{"compound": "polar o-HfO2 (011) (bulk Pmn2_1, free-standing slab, 5 cation layers)", "system": "indexed on a 3.4 × 5.1 × 3.8 Å cell, with 2 × (O replaced by 2 F) on each face per 43 Å² cell, faces named by its polarization as cut", "method": "r²SCAN+rVV10", "remark": "not checked against measurements; the film left that phase as it relaxed, and what it became depends on the search", "excess stress per face along the cell's 6.81 Å edge (positive if tensile) [N/m]": 4.78, "excess stress per face perpendicular to the cell's 6.81 Å edge (positive if tensile) [N/m]": -1.70, "magnitude of the shear excess stress per face along the cell's 6.81 Å edge [N/m]": 1.25}